First-principles data

[r²SCAN with spin–orbit coupling] CdUTiO6 in P-31c: valence-band spin splitting Δv = 0.00 meV, coefficient α of the SOC-induced valence-band spin splitting = 0.00 eV Å, spin splitting of the conduction band = 0.00 meV, spin-splitting strength α in the conduction band = 0.00 eV Å
[r²SCAN with spin–orbit coupling] Y2W2O9 in Pbcn: valence-band spin splitting Δv = 0.00 meV, coefficient α of the SOC-induced valence-band spin splitting = 0.00 eV Å, spin splitting of the conduction band = 0.00 meV, spin-splitting strength α in the conduction band = 0.00 eV Å
[r²SCAN with spin–orbit coupling] Ra2SrSc2O6 in I4/mmm: valence-band spin splitting Δv = 0.00 meV, coefficient α of the SOC-induced valence-band spin splitting = 0.00 eV Å, spin splitting of the conduction band = 0.00 meV, spin-splitting strength α in the conduction band = 0.00 eV Å
[r²SCAN with spin–orbit coupling] CsAlF4 in P-62m: valence-band spin splitting Δv = 0.00 meV, spin splitting of the conduction band = 0.00 meV